compound; space group; theory; remark; result
Cu3Ag5; Amm2, No. 38; DFT-PBEsol; -; electronic DOS in a window of about ±0.2 eV centered on the Fermi energy 0.264 states/eV per atom
NiPtMoMn; Pmmm, No. 47; DFT-r2SCAN; doubtful; "electronic DOS in a window of about ±0.2 eV centered on the Fermi energy 0.578 states/eV per atom; Fermi velocity averaged over the Fermi surface 3.045 10⁵ m/s; spin polarisation in the vicinity of the Fermi level -52.66 %; largest local spin magnetic moment μ_spin 3.275 Bohr magnetons"